First-principles data

Compound; Space group; System; Method; Result; experimental value
AlInOTe2; Cm; -; r2SCAN+rVV10; "ρ 4.64 g/cm^3; decomposition energy (negative if stable) 426 meV atom⁻¹; cohesive energy 3.84 eV per atom"; -
AgBaLuTe3; Cmcm; -; r2SCAN+rVV10; "ρ 7.10 g/cm^3; decomposition energy (negative if stable) -17 meV atom⁻¹; cohesive energy 4.34 eV per atom"; -
Mg3Al2O6; R-3m; -; r2SCAN; "ρ 3.36 g/cm^3; decomposition energy (negative if stable) 109 meV atom⁻¹; cohesive energy 5.71 eV per atom"; -
MgN3Ti2; Immm; -; r2SCAN; "ρ 4.69 g/cm^3; decomposition energy (negative if stable) 5 meV atom⁻¹; cohesive energy 5.94 eV per atom; density of states at the Fermi level 0.27 per eV per atom"; -
CuMgTe3Zn; P-1; -; r2SCAN+rVV10; "ρ 5.52 g/cm^3; decomposition energy (negative if stable) 110 meV atom⁻¹; cohesive energy 2.96 eV per atom; density of states at the Fermi level 0.20 per eV per atom"; -
BaO6Te2; Cmcm; -; r2SCAN; "ρ 6.12 g/cm^3; decomposition energy (negative if stable) -21 meV atom⁻¹; cohesive energy 4.30 eV per atom"; -
Hf2N6W3; P6_3/mcm; -; r2SCAN; "ρ 13.52 g/cm^3; decomposition energy (negative if stable) 171 meV atom⁻¹; cohesive energy 6.96 eV per atom; density of states at the Fermi level 0.47 per eV per atom"; -
NiSiY; P6_3/mmc; ISPIN = 1; r2SCAN; "ρ 5.36 g/cm^3; cohesive energy 5.30 eV per atom; density of states at the Fermi level 0.855 per eV per atom"; -
Ac2GaLaN3; P2_1; -; r2SCAN; "ρ 8.37 g/cm^3; decomposition energy (negative if stable) 21 meV atom⁻¹; cohesive energy 5.26 eV per atom"; -
ordered Hg0.5Zn0.5Te0.25Se0.75; C2; -; r2SCAN+rVV10; "ρ 6.93 g/cm^3; decomposition energy (negative if stable) 47 meV atom⁻¹; cohesive energy 2.39 eV per atom"; -
B2FeNiW2; Pmn2_1; -; r2SCAN; "ρ 13.52 g/cm^3; decomposition energy (negative if stable) 57 meV atom⁻¹; cohesive energy 6.60 eV per atom; density of states at the Fermi level 0.35 per eV per atom"; -
CHf2I2; P-3m1; -; r2SCAN+rVV10; "ρ 9.30 g/cm^3; decomposition energy (negative if stable) 59 meV atom⁻¹; cohesive energy 5.77 eV per atom; density of states at the Fermi level 0.13 per eV per atom"; -
B4CHg3NTi5; P3m1; -; r2SCAN; "ρ 8.85 g/cm^3; decomposition energy (negative if stable) 42 meV atom⁻¹; cohesive energy 5.33 eV per atom; density of states at the Fermi level 0.34 per eV per atom"; -
CrO64Sr16Te15; P2; -; r2SCAN; "ρ 4.97 g/cm^3; decomposition energy (negative if stable) 15 meV atom⁻¹; cohesive energy 4.57 eV per atom"; -
Be2Li6O5; P-1; -; r2SCAN; "ρ 2.10 g/cm^3; cohesive energy 4.67 eV per atom"; -
Cu3LiO6Ti2; C2/m; -; r2SCAN; "ρ 4.88 g/cm^3; decomposition energy (negative if stable) -6 meV atom⁻¹; cohesive energy 5.47 eV per atom"; -
B4Fe4Ga; P-4m2; -; r2SCAN; "ρ 7.11 g/cm^3; decomposition energy (negative if stable) 48 meV atom⁻¹; cohesive energy 5.33 eV per atom; density of states at the Fermi level 0.35 per eV per atom"; -
Ca3Pt2; P4/mbm; -; PBEsol; "ρ 7.16 g/cm^3; decomposition energy (negative if stable) 32 meV atom⁻¹; density of states at the Fermi level 0.21 per eV per atom"; -
Br2C3ScZr3; P2/m; -; r2SCAN; "ρ 5.56 g/cm^3; decomposition energy (negative if stable) -1 meV atom⁻¹; cohesive energy 6.46 eV per atom; density of states at the Fermi level 0.11 per eV per atom"; -
PdCu6Au5; P4/mmm; -; r2SCAN; "ρ 14.25 g/cm^3; decomposition energy (negative if stable) 39 meV atom⁻¹; cohesive energy 3.76 eV per atom; density of states at the Fermi level 0.27 per eV per atom"; -
ordered Hf0.5Zr0.5O2; P2_1/c; -; r2SCAN; "ρ 7.91 g/cm^3; decomposition energy (negative if stable) 10 meV atom⁻¹; cohesive energy 7.66 eV per atom"; -
Mg4Te3S; Pmm2; -; r2SCAN+rVV10; "ρ 3.51 g/cm^3; decomposition energy (negative if stable) 44 meV atom⁻¹; cohesive energy 3.38 eV per atom"; -
FeMn3Os4; Amm2; -; r2SCAN; "ρ 15.39 g/cm^3; decomposition energy (negative if stable) 51 meV atom⁻¹; cohesive energy 5.84 eV per atom; density of states at the Fermi level 0.73 per eV per atom"; -
BiTaO4; P-1; -; r2SCAN+rVV10; "ρ 9.36 g/cm^3; decomposition energy (negative if stable) 5 meV atom⁻¹; cohesive energy 6.15 eV per atom"; BiTaO4 (phase not stated): density = 9.149 g/cm³ (from XRD lattice parameters)
GdKO16Sn12Sr2; P3; -; r2SCAN; "ρ 5.74 g/cm^3; decomposition energy (negative if stable) 89 meV atom⁻¹; cohesive energy 4.69 eV per atom"; -
Bi2O5Ti; Cmc2_1; -; r2SCAN; "ρ 7.31 g/cm^3; decomposition energy (negative if stable) 14 meV atom⁻¹; cohesive energy 5.00 eV per atom"; -
Cu2O13W4; P-1; -; r2SCAN; "ρ 6.39 g/cm^3; decomposition energy (negative if stable) 49 meV atom⁻¹; cohesive energy 6.01 eV per atom"; -
Ni4Si2Zn3; P4/mmm; -; r2SCAN; "ρ 7.46 g/cm^3; decomposition energy (negative if stable) 93 meV atom⁻¹; cohesive energy 3.90 eV per atom; density of states at the Fermi level 0.32 per eV per atom"; -
Cl2Mg; I-42d; -; r2SCAN+rVV10; "ρ 1.98 g/cm^3; cohesive energy 3.58 eV per atom"; "Cl2Mg (R-3m): cohesive energy = 1032.4 kJ/mol (enthalpy of atomisation at 298 K); Cl2Mg (rhombohedral, R-3m): density = 2.32 g/cm³"
BeRu3; R-3m; -; r2SCAN; "ρ 10.37 g/cm^3; decomposition energy (negative if stable) 227 meV atom⁻¹; cohesive energy 5.62 eV per atom; density of states at the Fermi level 0.95 per eV per atom"; -
Ca3SnSe4; Cmmm; -; r2SCAN+rVV10; "ρ 4.37 g/cm^3; decomposition energy (negative if stable) 39 meV atom⁻¹; cohesive energy 4.44 eV per atom"; -
Ba2PdSi; R3m; -; r2SCAN; "ρ 4.44 g/cm^3; decomposition energy (negative if stable) 25 meV atom⁻¹; cohesive energy 3.81 eV per atom; density of states at the Fermi level 0.41 per eV per atom"; -